First-principles data

When Ba4N2FCl (R-3m) is calculated with PBEsol0 (remark: without LO-TO splitting), the maximum zone-center phonon frequency (no LO-TO splitting) is 446 cm^-1.